DFT results

Q: What does HSE06 give for a (0001)-oriented Ti₃Nb₂Al₂ surface (R3̄m) (13.3 Å film)?
A: The computed band gap is 0.0 eV.

Q: What does r2SCAN give for a (111)-oriented L12 TiRh₃ surface (8.8 Å film)?
A: The work function is 4.7 eV.

Q: What does r2SCAN+SOC give for a substitutional Nb impurity at the Bi site in La₂BiO₂ (I4/mmm) (1 in 5)?
A: The density of states within about 0.4 eV of the Fermi level is 0.339 states/eV per atom.

Q: What does BLYP give for a substitutional Se impurity at the P site in Ti₄P₃ (I4̄3d) (1 in 12) (remark: doubtful: it includes the strain energy of another functional's geometry)?
A: The substitution energy is 0.8 eV.